## CaAg2SiTe4 (space group I-42m)
DFT (r2SCAN) results
remark: without LO-TO splitting
top zone-centre optical mode: 345 cm-1

## Ag2GeCdCl6 (space group R3)
hybrid DFT (HSE06) results
lowest zone-centre optic mode frequency (negative when imaginary): 20.12 cm-1

## SrPbF4 (space group R-3m)
DFT (r2SCAN) results
lowest zone-centre optic mode frequency (negative when imaginary): 68.36 cm-1
orientation-averaged phonon thermal conductivity at 300 K: 2.676 W/m·K
phonon thermal conductivity perpendicular to the c-axis at 300 K: 2.828 W/m·K
c-axis lattice thermal conductivity at 300 K: 2.374 W/m·K
directionally averaged lattice thermal conductivity at 300 K without isotope scattering: 2.677 W/m·K

## NaCu3O2 (space group P-3m1)
DFT (PBEsol) results
mean atomic volume: 15.3 Å^3/atom